Simulation summary

| crystal | space group | system | observed | theory | result |
|---|---|---|---|---|---|
| Na8PdBi7Sb2 (sodium palladium bismuth antimonide) | Pm, #6 | - | - | r²SCAN | density 6.75 g/cm³; energy above competing phases 23 meV/atom; cohesive energy 2.25 eV/atom; states at Fermi level 0.32 per eV per atom |
| intermetallic ZrSn2 | Fddd, #70 | - | - | r²SCAN | density 7.98 g/cm³; energy above competing phases -45 meV/atom; cohesive energy 4.51 eV/atom; states at Fermi level 0.34 per eV per atom |
| CsBrCl4 | P-1, #2 | - | - | r2SCAN+rVV10 | density 3.16 g/cm³; energy above competing phases 14 meV/atom; cohesive energy 2.20 eV/atom |
| PrPtSb (praseodymium platinum antimonide) | F-43m, #216 | - | - | r²SCAN | density 9.79 g/cm³; energy above competing phases -97 meV/atom |
| intermetallic RuGaAl | I4mm, #107 | - | - | r²SCAN | density 7.95 g/cm³; energy above competing phases 27 meV/atom; cohesive energy 4.82 eV/atom; states at Fermi level 0.06 per eV per atom |
| NbMoO5(ClO2) | P1 | - | - | r2SCAN+rVV10 | density 3.86 g/cm³; cohesive energy 5.15 eV/atom |
| Na3TaO4 (sodium orthotantalate) | P2/c, #13 | - | - | r²SCAN | density 5.42 g/cm³; energy above competing phases 5 meV/atom; cohesive energy 5.33 eV/atom |
| Cd4Al6O12Te | I-43m, #217 | - | - | r²SCAN | density 4.28 g/cm³; energy above competing phases -15 meV/atom; cohesive energy 5.25 eV/atom |
| Cs2MoBr6 (cesium molybdenum bromide) | I4/mmm, #139 | - | - | r2SCAN+rVV10 | density 4.63 g/cm³; energy above competing phases -52 meV/atom; cohesive energy 3.22 eV/atom |
| LaYFe4B4 (lanthanum yttrium iron boride) | P4/mmm, #123 | - | - | PBE | density 6.31 g/cm³; energy above competing phases 36 meV/atom; cohesive energy 5.71 eV/atom; states at Fermi level 0.61 per eV per atom |
| intermetallic LiSn | Pmma, #51 | - | - | r2SCAN+rVV10 | density 5.15 g/cm³; energy above competing phases 16 meV/atom; cohesive energy 2.87 eV/atom; states at Fermi level 0.27 per eV per atom |
| intermetallic MgZrCu2 | Fm-3m, #225 | - | - | r²SCAN | density 6.30 g/cm³; energy above competing phases -32 meV/atom; cohesive energy 3.98 eV/atom; states at Fermi level 0.39 per eV per atom |
| HfTiO4 (hafnium titanate) | Pnc2, #30 | - | HfTiO4 (Pbcn): density = 7.21 g/cm³ | r²SCAN | density 7.13 g/cm³; cohesive energy 7.27 eV/atom |
| CoIrH6 | R-3 | no spin | - | r²SCAN | density 8.43 g/cm³; cohesive energy 3.04 eV/atom |
| TlSbO2 | C2/c, #15 | - | - | r2SCAN+rVV10 | density 7.47 g/cm³; cohesive energy 3.93 eV/atom |
| B19 WIr | - | - | - | r²SCAN | density 20.99 g/cm³; energy above competing phases -26 meV/atom; cohesive energy 7.85 eV/atom; states at Fermi level 0.59 per eV per atom |
| MgHfIr2 | P4/mmm | - | - | r²SCAN | density 15.15 g/cm³; cohesive energy 6.45 eV/atom; states at Fermi level 0.212 per eV per atom |
| Y2PtSe2 (yttrium platinum selenide) | P-3m1, #164 | - | - | r²SCAN | density 6.10 g/cm³; energy above competing phases 356 meV/atom; cohesive energy 5.33 eV/atom |
| LaTiGe | P4/nmm | - | - | r²SCAN | density 6.02 g/cm³; states at Fermi level 0.84 per eV per atom |
| YAgS2 (yttrium silver sulfide) | I41md, #109 | - | - | r²SCAN | density 4.92 g/cm³; energy above competing phases 20 meV/atom |
| BaPbCl4 (barium lead chloride) | P21/m, #11 | - | - | r2SCAN+rVV10 | density 4.93 g/cm³; energy above competing phases 8 meV/atom; cohesive energy 4.00 eV/atom |
| intermetallic BaCaHg | I4mm, #107 | - | - | r²SCAN | density 5.52 g/cm³; cohesive energy 1.94 eV/atom |
| Rh2ZnH2 | I4/mmm | - | - | r²SCAN | density 9.97 g/cm³; energy above competing phases 69 meV/atom; cohesive energy 3.51 eV/atom; states at Fermi level 0.31 per eV per atom |
| LiAuO2 (lithium gold oxide) | C2/m, #12 | - | - | r2SCAN+rVV10 | density 8.89 g/cm³; energy above competing phases 79 meV/atom; cohesive energy 3.75 eV/atom |